According to r²SCAN+rVV10, Hf2SbSe2 (R-3m) has an optical absorption per unit volume of a small spherical particle in water between 400 and 700 nm of 13 μm²/μm³ and an optical absorption per unit volume of a small spherical particle in water between 700 and 1350 nm of 8.8 μm²/μm³. According to r2SCAN, Au2AgCu (P4/mmm) has an optical absorption per unit volume of a small spherical particle in water between 400 and 700 nm of 31 μm²/μm³ and an optical absorption per unit volume of a small spherical particle in water between 700 and 1350 nm of 1.0 μm²/μm³. According to r2SCAN, TaV2Mo (P4/mmm) has an optical absorption per unit volume of a small spherical particle in water between 400 and 700 nm of 11 μm²/μm³ and an optical absorption per unit volume of a small spherical particle in water between 700 and 1350 nm of 4.8 μm²/μm³. At the r2SCAN level, AuPt5Y6 (Cmmm) shows an optical absorption per unit volume of a small spherical particle in water between 400 and 700 nm of 28 μm²/μm³ and an optical absorption per unit volume of a small spherical particle in water between 700 and 1350 nm of 9.2 μm²/μm³.